Simulation summary

formula  symmetry  case  method  substitution energy [eV]
Al2ZnSe4  I-4  germanium atom occupying an aluminum lattice site (Ge(Al)) (site 1 of 2), 1 in 10  SevenNet-l3i5 (machine-learned potential)  1.91